formula	space group	system	functional	result
CdCl2-type nickel iodide	-	absolute temperature 600 K	r2SCAN+U+rVV10	percentage ratio of third-order to harmonic forces under classical thermal sampling 29; percent of heat-carrying phonon scattering due to four-phonon processes 20; percentage of κ_lat carried by phonon coherences 3
CmTeCl	P4/nmm	absolute temperature 300 K	r2SCAN+rVV10	percentage ratio of third-order to harmonic forces under classical thermal sampling 16; percent of heat-carrying phonon scattering due to four-phonon processes 7; percentage of κ_lat carried by phonon coherences 4
HfTi2Pd4Sb4	I-42m	absolute temperature 600 K	DFT (r2SCAN)	percentage ratio of third-order to harmonic forces under classical thermal sampling 23; percent of heat-carrying phonon scattering due to four-phonon processes 7; percentage of κ_lat carried by phonon coherences 3
barium tetragermanate (BaGe4O9)	P321	absolute temperature 300 K	DFT (r2SCAN)	percentage ratio of third-order to harmonic forces under classical thermal sampling 14; percent of heat-carrying phonon scattering due to four-phonon processes 9; percentage of κ_lat carried by phonon coherences 15
MgZn7Se8	F-43m	absolute temperature 600 K	DFT (r2SCAN)	percentage ratio of third-order to harmonic forces under classical thermal sampling 29; percent of heat-carrying phonon scattering due to four-phonon processes 25
Ti2Pt2InSb	I-42d	absolute temperature 600 K	DFT (r2SCAN)	percentage ratio of third-order to harmonic forces under classical thermal sampling 22; percent of heat-carrying phonon scattering due to four-phonon processes 9; percentage of κ_lat carried by phonon coherences 5
MgZrCl6	P-31c	at 300 K	r2SCAN+rVV10	percentage ratio of third-order to harmonic forces under classical thermal sampling 20; percent of heat-carrying phonon scattering due to four-phonon processes 15; percentage of κ_lat carried by phonon coherences 10
Sr3CaSe4	Cmmm	absolute temperature 300 K	r2SCAN+rVV10	percentage ratio of third-order to harmonic forces under classical thermal sampling 18; percent of heat-carrying phonon scattering due to four-phonon processes 12; percentage of κ_lat carried by phonon coherences 2
MoRu3	P-6m2	absolute temperature 300 K	DFT (r2SCAN)	percentage ratio of third-order to harmonic forces under classical thermal sampling 14; percent of heat-carrying phonon scattering due to four-phonon processes 10; percentage of κ_lat carried by phonon coherences 0.00
Ba2NiWO6	Fm-3m	at 600 K	r2SCAN+U	percentage ratio of third-order to harmonic forces under classical thermal sampling 22; percent of heat-carrying phonon scattering due to four-phonon processes 13; percentage of κ_lat carried by phonon coherences 12
beryl (Be3Al2Si6O18)	-	absolute temperature 300 K	DFT (r2SCAN)	percentage ratio of third-order to harmonic forces under classical thermal sampling 12; percent of heat-carrying phonon scattering due to four-phonon processes 6; percentage of κ_lat carried by phonon coherences 6
CaMgNiF6	P-31c	absolute temperature 600 K	r2SCAN+U	percentage ratio of third-order to harmonic forces under classical thermal sampling 30; percent of heat-carrying phonon scattering due to four-phonon processes 14; percentage of κ_lat carried by phonon coherences 20
bismuth arsenate (BiAsO4)	I4_1/a	absolute temperature 300 K	DFT (r2SCAN)	percentage ratio of third-order to harmonic forces under classical thermal sampling 14; percent of heat-carrying phonon scattering due to four-phonon processes 11; percentage of κ_lat carried by phonon coherences 13
LuTiO3	Pnma	absolute temperature 600 K	r2SCAN+U	percentage ratio of third-order to harmonic forces under classical thermal sampling 20; percent of heat-carrying phonon scattering due to four-phonon processes 16; percentage of κ_lat carried by phonon coherences 29
D022 VPd3	-	absolute temperature 300 K	DFT (r2SCAN)	percentage ratio of third-order to harmonic forces under classical thermal sampling 16; percent of heat-carrying phonon scattering due to four-phonon processes 7; percentage of κ_lat carried by phonon coherences 2
AgCrO2F2	P2_1/m	absolute temperature 300 K	r2SCAN+U	percentage ratio of third-order to harmonic forces under classical thermal sampling 20; percent of heat-carrying phonon scattering due to four-phonon processes 16; percentage of κ_lat carried by phonon coherences 23
CuNiF4	P21/c	at 300 K	r2SCAN+U	percentage ratio of third-order to harmonic forces under classical thermal sampling 20; percent of heat-carrying phonon scattering due to four-phonon processes 9; percentage of κ_lat carried by phonon coherences 8
Na6MnO4	P63mc	at 300 K	r2SCAN+U	percentage ratio of third-order to harmonic forces under classical thermal sampling 24; percent of heat-carrying phonon scattering due to four-phonon processes 15; percentage of κ_lat carried by phonon coherences 36
MgInGaS4	I-4	at 600 K	DFT (r2SCAN)	percentage ratio of third-order to harmonic forces under classical thermal sampling 27; percent of heat-carrying phonon scattering due to four-phonon processes 14; percentage of κ_lat carried by phonon coherences 4
IrAsTe	P2_13	absolute temperature 300 K	DFT (r2SCAN)	percentage ratio of third-order to harmonic forces under classical thermal sampling 11; percent of heat-carrying phonon scattering due to four-phonon processes 2; percentage of κ_lat carried by phonon coherences 0.00
AlSiSe	R-3m	absolute temperature 600 K	r2SCAN+rVV10	percentage ratio of third-order to harmonic forces under classical thermal sampling 22; percent of heat-carrying phonon scattering due to four-phonon processes 13; percentage of κ_lat carried by phonon coherences 1
Ba2MnO3	C2/c	at 300 K	r2SCAN+U	percentage ratio of third-order to harmonic forces under classical thermal sampling 20; percent of heat-carrying phonon scattering due to four-phonon processes 7; percentage of κ_lat carried by phonon coherences 19
Ba3SbBO3	P6_3/mmc	absolute temperature 600 K	r2SCAN+rVV10	percentage ratio of third-order to harmonic forces under classical thermal sampling 23; percent of heat-carrying phonon scattering due to four-phonon processes 15; percentage of κ_lat carried by phonon coherences 17
Li2Cu2TeO6	C2/m	absolute temperature 300 K	DFT (r2SCAN)	percentage ratio of third-order to harmonic forces under classical thermal sampling 15; percent of heat-carrying phonon scattering due to four-phonon processes 14; percentage of κ_lat carried by phonon coherences 7
GeSi	C2/m	absolute temperature 300 K	DFT (r2SCAN)	percentage ratio of third-order to harmonic forces under classical thermal sampling 15; percent of heat-carrying phonon scattering due to four-phonon processes 5; percentage of κ_lat carried by phonon coherences 0.00
Ba2NiO4	I4/mmm	absolute temperature 300 K	r2SCAN+U	percentage ratio of third-order to harmonic forces under classical thermal sampling 23; percent of heat-carrying phonon scattering due to four-phonon processes 5; percentage of κ_lat carried by phonon coherences 4
ZnInGaS4	I-4	at 600 K	DFT (r2SCAN)	percentage ratio of third-order to harmonic forces under classical thermal sampling 26; percent of heat-carrying phonon scattering due to four-phonon processes 18; percentage of κ_lat carried by phonon coherences 2
Mg2Ta2VO8	C2/c	absolute temperature 300 K	r2SCAN+U	percentage ratio of third-order to harmonic forces under classical thermal sampling 15; percent of heat-carrying phonon scattering due to four-phonon processes 5; percentage of κ_lat carried by phonon coherences 8
MgZn3S4	P-43m	absolute temperature 600 K	DFT (r2SCAN)	percentage ratio of third-order to harmonic forces under classical thermal sampling 28; percent of heat-carrying phonon scattering due to four-phonon processes 21; percentage of κ_lat carried by phonon coherences 3
Ru3Sn7	Im-3m	absolute temperature 300 K	DFT (r2SCAN)	percentage ratio of third-order to harmonic forces under classical thermal sampling 18; percent of heat-carrying phonon scattering due to four-phonon processes 3; percentage of κ_lat carried by phonon coherences 7
double perovskite Ca2CoWO6	-	absolute temperature 600 K	r2SCAN+U	percentage ratio of third-order to harmonic forces under classical thermal sampling 22; percent of heat-carrying phonon scattering due to four-phonon processes 12; percentage of κ_lat carried by phonon coherences 28
MgMnO(PO4)	Cc	absolute temperature 300 K	r2SCAN+U	percentage ratio of third-order to harmonic forces under classical thermal sampling 13; percent of heat-carrying phonon scattering due to four-phonon processes 9; percentage of κ_lat carried by phonon coherences 14